crystal & symmetry & system & functional & remark & result \\
\hline
NaCl-type GdP & - & - & r2SCAN & - & nearest neighbours (Gd–P) 2.87 Å \\
Ca$_{2}$MgMnSe$_{4}$ & P2/m & - & r2SCAN & - & vibrational free energy (50 K) 27 meV/atom; vibrational free energy (100 K) 23 meV/atom; vibrational free energy (200 K) 3 meV/atom; vibrational free energy (298 K) -29 meV/atom; vibrational free energy (600 K) -170 meV/atom; vibrational free energy (1000 K) -416 meV/atom \\
Y$_{2}$VO$_{4}$(PO$_{4}$) & I$\bar{4}$m2 & - & r2SCAN & - & strongest infrared line 835 cm-1; strongest infrared line's intensity 3285 km/mol; total infrared intensity 10733 km/mol; highest polar longitudinal frequency 1104 cm-1 \\
La$_{2}$Co$_{3}$ & Cmce & Co 2p, reference: CoTe2, in space group 164 & r2SCAN & - & binding energy from the Fermi level 778.31 eV; binding energy shift 0.25 eV; initial state part of the shift 0.71 eV; screening part of the shift -0.45 eV \\
Ba$_{2}$InGaO$_{5}$ & Imma & - & r2SCAN & - & mean on site force constant (Ba) 106 N/m; mean on site force constant (In) 255 N/m; mean on site force constant (Ga) 371 N/m; mean on site force constant (O) 160 N/m \\
Ni(BF4)F & C2/c & - & r2SCAN+U and HSE06 & - & strongest infrared line 1051 cm-1; strongest infrared line's intensity 839 km/mol; total infrared intensity 2844 km/mol; highest polar longitudinal frequency 1175 cm-1 \\
Al$_{2}$GeSe & I$\bar{4}$2d & - & r2SCAN & - & band edge's slope at 300 K (valence edge at a fixed lattice) 0.30 meV/K; band edge's zero point shift (valence edge at a fixed lattice) 53 meV; band edge's shift at 300 K (valence edge at a fixed lattice) 113 meV \\
CaMgSi & Pnma & temp. 600 K & r2SCAN & - & cubic forces at classical thermal displacements percent of harmonic 25; four phonon percent of heat carrying phonons scattering 12; tunnelling percent of conductivity 11 \\
baddeleyite-type TaON & - & - & r2SCAN & - & vibrational free energy (50 K) 78 meV/atom; vibrational free energy (100 K) 77 meV/atom; vibrational free energy (200 K) 69 meV/atom; vibrational free energy (298 K) 56 meV/atom; vibrational free energy (600 K) -20 meV/atom; vibrational free energy (1000 K) -174 meV/atom \\
MnAu$_{4}$ & I4/m & - & r2SCAN & - & rms displacement along one axis at 298 K (Mn) 0.096 Å; rms displacement along one axis at 298 K (Au) 0.094 Å \\
KNiPS$_{4}$ & P4$_{2}$/mnm & - & r2SCAN+rVV10 & - & highest mode slope 5.0 cm-1/GPa; highest mode Gruneisen parameter 0.15; least Gruneisen parameter of modes from 50 cm-1 -0.21; bulk modulus 19 GPa \\
KLaSi(CN2)4 & P21212 & - & r2SCAN & - & static dielectric constant 7.0 \\
InAsS$_{3}$ & Cmc2$_{1}$ & - & HSE06+SOC & - & undoped conductivity over relaxation time (900 K) 0.0012 ×10¹⁸ per Ω m s \\
CdIn4Sb4Se & R3m & - & r2SCAN+SOC & The undoped crystal's own electrons and holes change the coefficient by 10 μV/K or more up to 10¹⁸ per cm³ at 300 K, up to 10¹⁹ at 600 K and up to 10²⁰ at 900 K, and the second set's often at heavier doping and lower temperature too. Those values, of which some even have their sign reversed, hang on the gap, and on giving electrons and holes the same relaxation time. r2SCAN can close a real gap. HSE06 gives these bands a gap of 0.09 eV & undoped Seebeck coefficient (300 K) -26 μV/K; undoped Seebeck coefficient (600 K) -46 μV/K; undoped Seebeck coefficient (900 K) -60 μV/K \\
Cu$_{2}$HgGeSe$_{2}$S$_{2}$ & C2 & - & r2SCAN & - & vibrational free energy (50 K) 29 meV/atom; vibrational free energy (100 K) 24 meV/atom; vibrational free energy (200 K) 1 meV/atom; vibrational free energy (298 K) -32 meV/atom; vibrational free energy (600 K) -177 meV/atom; vibrational free energy (1000 K) -429 meV/atom \\
SrGa$_{2}$Te$_{4}$ & Cccm & - & HSE06 & - & electronic permittivity 7.79; refractive index 2.79; birefringence 0.430; reflectance below the gap 0.223; electronic polarisability 38.0 Å³ per formula unit \\
pyrochlore Bi$_{2}$Sn$_{2}$O$_{7}$ & - & electron carriers & r2SCAN+SOC & - & Seebeck coefficient at 900 K (doping 1e+18 per cm³) -647 μV/K; Seebeck coefficient at 900 K (doping 1e+19 per cm³) -451 μV/K; Seebeck coefficient at 900 K (doping 1e+20 per cm³) -270 μV/K; Seebeck coefficient at 900 K (doping 1e+21 per cm³) -150 μV/K \\
β-BaCu$_{4}$S$_{3}$ & - & p-type conduction & r2SCAN+SOC & The undoped crystal's own electrons and holes change the coefficient by 10 μV/K or more up to 10¹⁸ per cm³ at 300 K, up to 10¹⁹ at 600 K and up to 10²⁰ at 900 K, and the second set's often at heavier doping and lower temperature too. Those values, of which some even have their sign reversed, hang on the gap, and on giving electrons and holes the same relaxation time. r2SCAN usually makes a gap too narrow. HSE06 gives these bands a gap of 0.88 eV & Seebeck coefficient at 300 K (doping 1e+18 per cm³) 381 μV/K; Seebeck coefficient at 300 K (doping 1e+19 per cm³) 267 μV/K; Seebeck coefficient at 300 K (doping 1e+20 per cm³) 104 μV/K; Seebeck coefficient at 300 K (doping 1e+21 per cm³) 29 μV/K \\
Hg$_{3}$AsS$_{4}$Cl & P6$_{3}$mc & electron carriers & HSE06+SOC & - & Seebeck coefficient at 600 K (doping 1e+18 per cm³) -512 μV/K; Seebeck coefficient at 600 K (doping 1e+19 per cm³) -315 μV/K; Seebeck coefficient at 600 K (doping 1e+20 per cm³) -130 μV/K \\
MgCdSeS & R3m & holes & HSE06+SOC & - & highest power factor over relaxation time (with a coefficient of at least 100 microvolt per K, 600 K) 13 ×10¹⁰ W/(m K² s) \\
Rb2O2H2SeCl4 & Cmc21 & - & r2SCAN & - & highest mode slope -5.2 cm-1/GPa; highest mode Gruneisen parameter -0.02; bulk modulus 15 GPa \\
Ca$_{3}$BN$_{3}$ & P4/mmm & electron carriers & r2SCAN+SOC & The undoped crystal's own electrons and holes change the coefficient by 10 μV/K or more up to 10¹⁸ per cm³ at 900 K, and the second set's often at heavier doping and lower temperature too. Those values hang on the gap, and on giving electrons and holes the same relaxation time. r2SCAN usually makes a gap too narrow. HSE06 gives these bands a gap of 1.32 eV & Seebeck coefficient at 600 K (doping 1e+18 per cm³) -475 μV/K; Seebeck coefficient at 600 K (doping 1e+19 per cm³) -281 μV/K; Seebeck coefficient at 600 K (doping 1e+20 per cm³) -122 μV/K; Seebeck coefficient at 600 K (doping 1e+21 per cm³) -82 μV/K \\
Ca$_{2}$Pt$_{3}$O$_{8}$ & R$\bar{3}$m & - & r2SCAN & - & vibrational free energy (50 K) 71 meV/atom; vibrational free energy (100 K) 70 meV/atom; vibrational free energy (200 K) 62 meV/atom; vibrational free energy (298 K) 47 meV/atom; vibrational free energy (600 K) -33 meV/atom; vibrational free energy (1000 K) -193 meV/atom \\
Sr2CaIn2As4 & C2/m & holes & r2SCAN+SOC & The undoped crystal's own electrons and holes change the coefficient by 10 μV/K or more up to 10¹⁸ per cm³ at 600 K and up to 10¹⁹ at 900 K, and the second set's often at heavier doping and lower temperature too. Those values, of which some even have their sign reversed, hang on the gap, and on giving electrons and holes the same relaxation time. r2SCAN usually makes a gap too narrow. HSE06 gives these bands a gap of 0.73 eV & Seebeck coefficient at 600 K (doping 1e+18 per cm³) 248 μV/K; Seebeck coefficient at 600 K (doping 1e+19 per cm³) 381 μV/K; Seebeck coefficient at 600 K (doping 1e+20 per cm³) 199 μV/K; Seebeck coefficient at 600 K (doping 1e+21 per cm³) 73 μV/K \\